Ag2CuAl [P4/mmm]; GGA-PBEsol; E_form -0.07 eV/atom
CdNi2Cl6, sheet; GGA-PBEsol; E_form -0.81 eV/atom
Ti3NiPd2Ge3 [Amm2]; MACE-MPA-0 (machine-learned potential); E_form -0.67 eV/atom
TaMoS4 [P-6m2]; PET-OMAD-S (machine-learned potential) (remark: doubtful: it includes the strain energy of another functional's geometry); E_form -1.03 eV/atom
MgZnO2 [P3m1]; r²SCAN (remark: doubtful: it includes the strain energy of another functional's geometry); E_form -2.24 eV/atom
In5P2As3 [R3m]; GGA-PBEsol; E_form -0.19 eV/atom
SrCaHf2O6 [P4/mmm]; GGA-PBE; E_form -3.32 eV/atom
Sn2ZrHfO6 [P4/mmm]; GGA-PBE; E_form -2.33 eV/atom
WTeO6 [P21/c]; r²SCAN (remark: doubtful: it includes the strain energy of another functional's geometry); E_form -1.64 eV/atom
GeBiSbTe4, isolated sheet; rev-vdW-DF2; E_form -0.10 eV/atom
CoIrTi2CuAl5 [Pm]; SevenNet-0 (machine-learned potential); E_form -0.56 eV/atom
Sc2GaAlO6 [R3]; GGA-PBEsol; E_form -3.02 eV/atom
Sr2HfPbO6 [Fm-3m]; GGA-PBE; E_form -2.45 eV/atom
Mo2S3Se [P-3m1], P-3m1 chemical order, 5% hetero-pairs; MACE-MPA-0+D3(BJ) (machine-learned potential); E_form -0.91 eV/atom
NbW2ReS8 [Pmm2]; rev-vdW-DF2; E_form -0.91 eV/atom
Ti2WMoAl12 [I4/mmm]; LAK (remark: doubtful: it includes the strain energy of another functional's geometry); E_form -0.37 eV/atom
GeC [I-4m2]; GGA-PBE (remark: doubtful: it includes the strain energy of another functional's geometry); E_form 0.94 eV/atom
CdZn2Ga2O6 [R3m]; GGA-PBEsol; E_form -1.56 eV/atom
Ni4GaGe3 [Pmc21]; GGA-PBE; E_form -0.31 eV/atom
hexagonal GaP; GGA-PBEsol; E_form -0.38 eV/atom [experimental value: GaP (sphalerite, F-43m): formation enthalpy = -24.9 kcal/mol (298 K, from cell with black phosphorus, emf)]
VSeTe [P-6m2], P-6m2 chemical order, 5% hetero-pairs; DFT-LDA; E_form -0.49 eV/atom
CuGaAl [F-43m]; optB86b-vdW; E_form -0.14 eV/atom
SnMoSe4 [P-3m1]; PBE+D3(BJ); E_form -0.30 eV/atom
Na3ScAs2 [Cmmm]; r²SCAN; E_form -0.57 eV/atom
TiTaC2 [P4/mmm]; GGA-PBEsol; E_form -0.86 eV/atom
Ga3PAs2 [Imm2]; r²SCAN; E_form -0.48 eV/atom
PtNi3GeSi3 [Pm]; MACE-MPA-0 (machine-learned potential); E_form -0.49 eV/atom
CoMnP [P-62m], started as Amm2; SevenNet-l3i5 (machine-learned potential); E_form -0.63 eV/atom
TiMoN2 [P63/mmc]; DFT-LDA; E_form -1.44 eV/atom
TaWCN [Cm]; rVV10 (remark: doubtful: it includes the strain energy of another functional's geometry); E_form -0.55 eV/atom
NaScZr2O6 [Amm2]; WC (remark: doubtful: it includes the strain energy of another functional's geometry); E_form -3.06 eV/atom
TiAlO3 [R3c]; MS2 (remark: doubtful: it includes the strain energy of another functional's geometry); E_form -3.04 eV/atom